First-principles data

Calculations on SiF3 (space group No. 225) with r2SCAN meta-GGA yield a volume of 14.7 Å³/atom.

Calculations on In2AlAs2Bi (space group Cm) with HSE06 hybrid DFT yield a computed electronic band gap of 0.00 eV.